First-principles data

r²SCAN predicts that hydrogen interstitial defect in a-In-Zn-O, In/Zn = 2/1 (charge +1, as a hydroxyl whose O is bonded to Zn at 2.09 Å, In at 2.23 Å, In at 2.31 Å, with the next O 2.05 Å from H) (remark: a learned potential made the glass; this method's wavenumbers just missed their lab check) has a harmonic O-H stretch wavenumber of 3440 cm-1, a O-H bond length of 0.982 Å and a Bader charge of H of 0.60 e.

B2GP-PLYP-D3(BJ)//ωB97X-D3(BJ) predicts that FeOBr⁺ formation from gas-phase FeOBr2 (e⁻ + FeOBr2 → FeOBr⁺ + Br + 2e⁻) (remark: not checked against measurements; spin-contaminated) has a thermochemical threshold energy at 0 K of 11.81 eV.

scalar-relativistic r2SCAN predicts that an isolated neutral Ga–Os atom pair (lowest electronic state found, classical scattering by the repulsive part of the potential, Ga striking Os at rest, by laboratory energy) (remark: not checked against measurements) has a nuclear stopping cross section (at 137 eV) of 242 eV Å², a nuclear stopping cross section (at 410 eV) of 466 eV Å², a nuclear stopping cross section (at 1367 eV) of 888 eV Å² and a nuclear stopping cross section (at 4100 eV) of 1510 eV Å².

r²SCAN predicts that Cl trapped at a vacancy of Ru in RuSi [Pm-3m] (Cl next to 6 Si and 2 Ru) has a vibrational energy ħω of Cl in the fixed host (lowest of three modes) of 23 meV, a vibrational energy ħω of Cl in the fixed host (middle of three modes) of 29 meV and a vibrational energy ħω of Cl in the fixed host (highest of three modes) of 36 meV.

rev-vdW-DF2 gives cod adsorbed on Rh(211) (cod: 1,5-cyclooctadiene) (remark: this method missed its lab check) an adsorption energy (negative if bound) of -2.73 eV and a formation energy (against CH4(g) and H2(g)) of 5.46 eV.

r2SCAN-D4/SMD//B3LYP-D4 with no outer waters gives the aqueous equilibrium [MnF5]²⁻ + F⁻ ⇌ [MnF6]³⁻ (remark: the same calculation in ωB97M-V/SMD missed its lab check; the method's mean absolute error on like measurements is 8.8 log units) a log10 of the binding constant at 25 °C of 0.5.

RPBE on r2SCAN+rVV10 geometries gives lone strontium atom on a free-standing one-layer 1T-SnS2 membrane with two S vacancies, one in each face and as near each other as possible (remark: the same calculation in r2SCAN+rVV10 missed its lab check; may not be converged) an energy relative to the free atom (at the transition state for passing through) of -2.10 eV and an energy relative to an adatom on the pristine sheet (at the transition state for passing through) of 1.01 eV.

B3LYP-D4/C-PCM with no outer waters predicts that [CrCl2(OH)(H2O)3] dissolved in water (octahedral, quartet) has a O-H bond length of the most positive H of 0.973 Å, a zero-point energy of 238.0 kJ/mol and a coordination number of Cr of 6.

HSE06 ΔSCF on r2SCAN geometries gives the complex formed by a Ge-for-Zr substitution and a C-for-O substitution in monoclinic ZrO2 [P2_1/c] (charge -2, on the O site with 4 Zr at 2.15 to 2.27 Å, atom: Zr with 6 O at 2.07 to 2.29 Å and 1 C at 2.26 Å, 2.3 Å from the defect) (remark: such values missed their lab check, which had only other elements) a core-level Zr 3d binding-energy shift (relative to the perfect crystal) of -1.39 eV.

ωB97M-V//ωB97X-D3(BJ) gives the gas-phase fragmentation of ScBr2(NH2)⁺ to Br⁺ and neutral ScBr(NH2) (remark: not checked against measurements) a dissociation energy at 0 K of 6.87 eV.

rev-vdW-DF2 gives an ordered monolayer of the amine C6H7N (R-NH2 → RNH2*, R = phenyl) on pristine (-111) facet of monoclinic-phase HfO2 (2.29 molecules per nm², 1 per cell) (remark: not checked against measurements) a reaction energy per molecule (from the uncoated surface and the gas, negative if favourable) of -1.63 eV and a reaction energy per area (from the uncoated surface and the gas, negative if favourable) of -3.7 eV/nm².

ωB97M-V/C-PCM//B3LYP-D4 predicts that acid hydrolysis of the Si–N bond in the silicon nitride cluster model Si(NH2)F2-NHSiH3 by H3O⁺ in aqueous solution (3 further explicit waters, etchant at 1 mol/L, associative path) (remark: this method missed its lab check; in ωB97M-V/SMD it lies below a neighboring minimum, so is no barrier from that side) has a Gibbs energy of the second transition state relative to the separated reactants (H transfer, 25 °C) of -8.1 kJ/mol.

r2SCAN+rVV10 predicts that beryllium-doped wurtzite ZnO (25% of cation sites) (stress-free, one quasi-random Zn36Be12O48 cell, uniform polarization reversal through the layered hexagonal structure) (remark: this method missed its lab check; real films switch at far lower fields) has an intrinsic coercive field from the path's steepest slope (forward) of 23.7 MV/cm and an intrinsic coercive field from the path's steepest slope (backward) of 24.9 MV/cm.

HSE06 on r2SCAN+rVV10 geometries predicts that tetragonal (P42/nmc) ZrO2 with Sm on 12.5% of the cation sites and compensating vacancies on 3.12% of the O sites (stress-free, one quasi-random Zr28Sm4O62 cell) (remark: the same calculation in r2SCAN+rVV10 missed its lab check; a more distorted form of the stress-free polar phase is lower) has an energy relative to the polar Pca21 phase of -44.9 meV per formula unit.

transition-state theory on ωB97M-V//PBE0-D3(BJ) predicts that the gas-phase reaction La(iPr-fmd)3 + H2O → La(OH)(iPr-fmd)2 + HiPr-fmd (iPr-fmd: N,N'-diisopropylformamidinato) (remark: not checked against measurements; the saddle lies below the separated products; the reactants first form a complex; the barrier from the reactants' complex may be much higher; at the collision or kT/h limit) has a log10 of the rate per molecule in s⁻¹ under 100 Pa of the co-reactant (300 °C) of 6.9.

ωB97M-V//ωB97X-D3(BJ) predicts that gaseous GeCl2(OMe) (name: dichloro(methoxo)germanium) has a Cl 3p share of the extra electron's orbital in the relaxed anion of 36 %, a Ge 4s share of the extra electron's orbital in the relaxed anion of 28 %, a Ge 4p share of the extra electron's orbital in the relaxed anion of 26 %, a O 2p share of the extra electron's orbital in the relaxed anion of 4 % and a root-mean-square radius of the extra electron's orbital in the relaxed anion of 2.0 Å.

HSE06 ΔSCF on r2SCAN geometries predicts that a Mg-for-Ga substitution in wurtzite GaN [P6_3mc] (charge -1, atom: N with 3 Ga at 1.91 Å and 1 Mg at 2.03 Å, 2.0 Å from the defect) (remark: such values missed their lab check) has a core-level N 1s binding-energy shift (relative to the perfect crystal) of -1.05 eV.

RPBE on r2SCAN+rVV10 geometries gives lone hafnium atom on a free-standing one-layer 1T-PtS2 membrane with two S vacancies, one in each face and as near each other as possible (remark: not checked against measurements; may not be converged; the empty opening is metastable; a trap on the path costs more to leave; leaving the opening costs more) a barrier to pass through the sheet from where it lands of 0.24 eV.

ωB97M-V//r2SCAN+rVV10 gives the etch step (*Ge)2(*SiH)Ge(OH) + H2O(g) + H2O(g) → (*Ge)2Ge(OH)2 + *SiH2 + H2O(g) (H2O breaking the Ge-Si dimer bond, with a second H2O as the proton's relay) on Si0.5Ge0.5(100)-(2×1) surface, each dimer atom capped by one H (1.22 nm² cell) (remark: not checked against measurements; one random arrangement of the alloy) a co-adsorption energy of both molecules before reaction (negative if bound) of -0.86 eV, a reaction energy (from the separated reactants to the separated products) of -0.50 eV, a reaction energy (from the separated reactants to the adsorbed products, before desorption) of -0.73 eV and a desorption energy of the gaseous product of 0.23 eV.

PBEsol gives an atom of aluminum replacing scandium at the coincidence interface joining the (111) face of Al3Sc to the (0001) face of titanium (one antisite atom per 0.87 nm², matched at 1:4 surface cells, rotated by 0°, Ti strained by -1.6% and -1.6%) (remark: not checked against measurements; an idealized interface, with no sites tried inside the Ti) a segregation energy from a substitutional site in bulk Al3Sc (negative if bound) (most stable site) of -1.45 eV.

RPBE//rev-vdW-DF2 gives the reaction Ir(cyclo[CCH2CH2CHCHCH2CH2CH])(MeCp)* → Ir(MeCp)* + cyclo[CCH2CH2CHCHCH2CH2CH]* on Ir(111) precovered with 5.0 O per nm² (1.61 nm² cell) (remark: this method puts whole depositions too far uphill) a reaction energy (each species adsorbed separately) of -0.80 eV.

ωB97M-V//ωB97X-D3(BJ) predicts that the gas-phase dissociative electron attachment e⁻ + SiHFBr → SiHF⁻ + Br (remark: not checked against measurements) has a thermochemical threshold energy at 0 K of 1.86 eV.

r2SCAN+rVV10 on rescaled rev-vdW-DF2 geometries predicts that substitutional Pt at a site 3.6 Å below the Cu(100) surface (remark: the same calculation in rev-vdW-DF2 missed its lab check on pure metals) has a substitution energy (Pt taken from solid Pt, Cu returned to solid Cu) of -0.61 eV and a segregation energy (from the like site 5.4 Å deep, negative if this site is favored) of 0.01 eV.

r²SCAN gives indium-doped wurtzite AlN (16.7% of cation sites) ((0001) film at 0% biaxial strain, one quasi-random Al40In8N48 cell) (remark: not checked against measurements) a lattice constant a of 3.177 Å and a lattice constant c of 5.108 Å.